- FeNi5Pt (space group #160): DFT (PBEsol) formation energy from the elements 0.0 eV atom⁻¹
- CsHgKTe (space group #93): r2SCAN+D3(BJ) (remark: doubtful: it includes the strain energy of another functional's geometry) formation energy from the elements -0.9 eV atom⁻¹
- CuNpRbS3 (space group #63): r2SCAN meta-GGA (remark: doubtful: it includes the strain energy of another functional's geometry) formation energy from the elements -1.6 eV atom⁻¹
- AsBiRh2 (space group #14): r2SCAN+SOC formation energy from the elements -0.3 eV atom⁻¹
- Cd5Ge2La8Mg (space group #139): SG4 formation energy from the elements -0.4 eV atom⁻¹
- Ni6In2C (space group Fm-3m): DFT-LDA (remark: doubtful: it includes the strain energy of another functional's geometry) formation energy from the elements -0.2 eV atom⁻¹
- CrCo8 (space group I4/mmm): DFT (PBEsol) (remark: doubtful) formation energy from the elements 0.0 eV atom⁻¹
- YbZn11 (space group I41/amd): DFT (PBEsol) formation energy from the elements -0.2 eV atom⁻¹
- Ge3Nb4Ti (space group #140): DFT (PBEsol) formation energy from the elements -0.6 eV atom⁻¹
- In4Ni3 (space group #12): HSE06 hybrid DFT (remark: doubtful: it includes the strain energy of another functional's geometry) formation energy from the elements -0.2 eV atom⁻¹
- In2AlGaSe6 (space group P1): DFT-LDA (remark: doubtful: it includes the strain energy of another functional's geometry) formation energy from the elements -0.6 eV atom⁻¹
- Ga5InSe3Te3 (space group #8): r2SCAN+D3(BJ)+SOC (remark: doubtful: it includes the strain energy of another functional's geometry) formation energy from the elements -0.5 eV atom⁻¹
- Br2Cl4CsRbRu (space group #119): rMS-RPBEl formation energy from the elements -1.1 eV atom⁻¹
- GaInSrZn2 (space group #44): r2SCAN meta-GGA formation energy from the elements -0.4 eV atom⁻¹
- ordered GaP0.4Sb0.6 (space group #160): DFT (PBEsol) formation energy from the elements -0.2 eV atom⁻¹
- BaPb4S5 (space group #71): DFT (PBEsol) formation energy from the elements -0.9 eV atom⁻¹
- C2Hf4N3Ti (space group #71): r2SCAN+SOC (remark: doubtful: it includes the strain energy of another functional's geometry) formation energy from the elements -1.6 eV atom⁻¹
- CuPt4RhTi6 (space group #139): HSE06 hybrid DFT formation energy from the elements -0.8 eV atom⁻¹
- N4Ta2TiW (space group #156): r2SCAN meta-GGA formation energy from the elements -1.2 eV atom⁻¹
- NbSbTi2 (space group #123): rev-vdW-DF2 (remark: doubtful: it includes the strain energy of another functional's geometry) formation energy from the elements -0.4 eV atom⁻¹
- Co3Fe4Ni2Pt (space group #38): DFT (PBEsol) formation energy from the elements 0.0 eV atom⁻¹
- Ag3CaGa3 (space group #11): HSE06 hybrid DFT (remark: doubtful: it includes the strain energy of another functional's geometry) formation energy from the elements -0.2 eV atom⁻¹
- In2Al3As4Sb (space group Imm2): PET-OMat-S+D3(BJ) (machine-learned potential) formation energy from the elements -0.2 eV atom⁻¹
- SrPb2B3P3O15 (space group C2): MACE-MPA-0 (machine-learned potential) formation energy from the elements -2.5 eV atom⁻¹